DFT results

compound & symmetry & system & theory & work function [eV] \\
\hline
WMo2Ni3Pd3 & Ama2 & (100) surface, no spin & DFT (r2SCAN) & 4.93 \\
BiSe (bismuth monoselenide) & R-3m & (0001) surface plane & r2SCAN+D4 & 4.92 \\
CsCl-type MgRh & Pm-3m & (211) surface & DFT (r2SCAN) & 4.05 \\
MgCu3 & R3m & (11-20) surface plane & DFT (r2SCAN) & 4.08 \\
V6TcRh & I4/mmm & (114) surface plane & DFT (r2SCAN) & 4.69 \\
W3IrB3 & Cmcm & (130) surface plane & DFT (r2SCAN) & 4.88 \\
Mo3Ge2Si4 & Immm & (031) surface plane & DFT (r2SCAN) & 5.03 \\
MnFe & Pmma & (102) surface & DFT (r2SCAN) & 4.28 \\
Li3Ti3Ta5Ir8Si8 & Amm2 & (100) surface plane & DFT (r2SCAN) & 4.11 \\
Eu4ZrN4 & R-3m & (0001) surface plane & DFT (r2SCAN) & 3.15 \\
K3Pd8Hg & R3m & (11-20) surface plane & r2SCAN+rVV10 & 3.49 \\
PtHg2 & P4/mmm & (100) surface plane & DFT (r2SCAN) & 4.36 \\